First-principles data

Q: What does PBEsol+DMFT give for HfTiN2 (space group I41/amd)?
A: The maximum PM-phase persistent d-shell moment is 0.145 μB and the largest instantaneous d-electron local moment is 1.466 μB.

Q: What does PBEsol+DMFT give for fct CoPt?
A: The maximum PM-phase persistent d-shell moment is 1.410 μB and the largest instantaneous d-electron local moment is 1.849 μB.

Task: estimate the PBEsol+DMFT result for manganese incorporated on the scandium sublattice (next to 3 In, 3 Sb and 2 Sc) in Sc10In3Sb3 (space group P-62m) (1-in-20 replacement).
Answer: maximum PM-phase persistent d-shell moment 3.363 μB and largest instantaneous d-electron local moment 3.553 μB

Q: What does PBEsol+DMFT give for nitrogen incorporated on the oxygen sublattice (site 2 of 3) in double perovskite LiLa2MoO6 (1-in-24 replacement)?
A: The maximum PM-phase persistent d-shell moment is 0.817 μB and the largest instantaneous d-electron local moment is 1.624 μB.

Q: What does PBEsol+DMFT give for Ru2Co (space group P-3m1)?
A: The maximum PM-phase persistent d-shell moment is 0.566 μB and the largest instantaneous d-electron local moment is 1.615 μB.

Q: What does PBEsol+DMFT give for indium incorporated on the niobium sublattice in AlB2-type niobium diboride (1-in-8 replacement)?
A: The maximum PM-phase persistent d-shell moment is 0.126 μB and the largest instantaneous d-electron local moment is 1.692 μB.

Q: What does PBEsol+DMFT give for TiBrClI (space group P21/m)?
A: The maximum PM-phase persistent d-shell moment is 0.558 μB, the largest instantaneous d-electron local moment is 1.454 μB and the quasiparticle mass enhancement is 1.573.

Task: estimate the PBEsol+DMFT result for Ta substituting for Nb (site 1 of 2) in ZrNb2MoS8 (space group P3m1) (1 in 6).
Answer: maximum PM-phase persistent d-shell moment 0.302 μB and largest instantaneous d-electron local moment 1.770 μB

Q: What does PBEsol+DMFT give for the (111) face of Cs2MnBr6 (space group Fm-3m) (12.2 Å thick film)?
A: The maximum PM-phase persistent d-shell moment is 3.444 μB and the largest instantaneous d-electron local moment is 3.643 μB.

Task: estimate the PBEsol+DMFT result for RhCo2Ni (space group I4/mmm).
Answer: maximum PM-phase persistent d-shell moment 0.972 μB, largest instantaneous d-electron local moment 1.707 μB and quasiparticle mass enhancement 2.317

Q: What does PBEsol+DMFT give for a neutral missing gallium atom in Mn2Ga2S5 (space group P-3m1) (36 atoms/cell) (remark: not the ground state)?
A: The maximum PM-phase persistent d-shell moment is 4.718 μB and the largest instantaneous d-electron local moment is 4.749 μB.

Task: estimate the PBEsol+DMFT result for Co2ZnGe (space group P4/mmm).
Answer: maximum PM-phase persistent d-shell moment 0.192 μB, largest instantaneous d-electron local moment 1.346 μB and quasiparticle mass enhancement 1.471

Q: What does PBEsol+DMFT give for the (10-10) face of hexagonal Laves phase HfFe2 (8.4 Å thick film)?
A: The maximum PM-phase persistent d-shell moment is 2.045 μB, the largest instantaneous d-electron local moment is 2.460 μB and the quasiparticle mass enhancement is 2.820.

Task: estimate the PBEsol+DMFT result for a neutral missing oxygen atom (next to 2 Cr and 1 Mn) in MnCr2WO8 (space group Cmmm) (24 atoms/cell) (remark: not the ground state).
Answer: maximum PM-phase persistent d-shell moment 3.859 μB and largest instantaneous d-electron local moment 3.937 μB

Q: What does PBEsol+DMFT give for the (0001) surface of VCo3 (space group P63/mmc) (6.0 Å film)?
A: The maximum PM-phase persistent d-shell moment is 0.477 μB, the largest instantaneous d-electron local moment is 1.938 μB and the quasiparticle mass enhancement is 1.728.

Task: estimate the PBEsol+DMFT result for a neutral missing cobalt atom in Cr3Co (space group Pm-3n) (32 atoms/cell).
Answer: maximum PM-phase persistent d-shell moment 0.439 μB and largest instantaneous d-electron local moment 2.040 μB

Q: What does PBEsol+DMFT give for the (100) face of MnFe3 (space group I4/mmm) (5.1 Å thick film)?
A: The maximum PM-phase persistent d-shell moment is 3.604 μB and the largest instantaneous d-electron local moment is 3.744 μB.

Task: estimate the PBEsol+DMFT result for selenium incorporated on the bromine sublattice in palladium dibromide (PdBr2) (space group P42/mnm) (6.25% Se doping).
Answer: maximum PM-phase persistent d-shell moment 0.145 μB and largest instantaneous d-electron local moment 0.970 μB

Q: What does PBEsol+DMFT give for a neutral hydrogen interstitial in CuGa4AlO8 (space group F-43m) (28 atoms/cell)?
A: The maximum PM-phase persistent d-shell moment is 0.000 μB and the largest instantaneous d-electron local moment is 0.189 μB.

Q: What does PBEsol+DMFT give for a neutral missing strontium atom (site 2 of 2) in Sr4RuGaO8 (space group Cmmm) (28 atoms/cell) (remark: not the ground state)?
A: The maximum PM-phase persistent d-shell moment is 1.969 μB and the largest instantaneous d-electron local moment is 2.397 μB.

Q: What does PBEsol+DMFT give for WMo2VS8 (space group P-6m2)?
A: The maximum PM-phase persistent d-shell moment is 0.488 μB and the largest instantaneous d-electron local moment is 1.822 μB.

Q: What does PBEsol+DMFT give for the (100) face of LaRu2SiAs (space group I4mm) (8.4 Å thick film)?
A: The maximum PM-phase persistent d-shell moment is 0.129 μB, the largest instantaneous d-electron local moment is 1.462 μB and the quasiparticle mass enhancement is 1.116.

Q: What does PBEsol+DMFT give for the (11-20) surface of TaTi2O6 (space group P-31m) (5.0 Å film)?
A: The maximum PM-phase persistent d-shell moment is 0.405 μB, the largest instantaneous d-electron local moment is 1.264 μB and the quasiparticle mass enhancement is 1.822.

Q: What does PBEsol+DMFT give for FeCo4Pd3Pt3Cu (space group Pm)?
A: The maximum PM-phase persistent d-shell moment is 2.803 μB and the largest instantaneous d-electron local moment is 2.960 μB.